Simulation summary

Formula & Symmetry & Case & Theory & Remark & Result \\
\hline
trigonal Sn₃S₅Se & P31m, no. 157 & (0001) biaxial strain, ε∥ = +1.5%, ε⊥ = 0 & rVV10 & - & E(ε) − E(0) 4.655 meV atom⁻¹; mean in-plane stress σ∥ (positive = tensile) 1.988 GPa \\
orthorhombic Hf₂TaNbGe₂ (hafnium tantalum niobium germanide) & Immm, no. 71 & - & PBEsol & without LO-TO splitting & highest-frequency Γ mode without LO–TO splitting 281 1/cm \\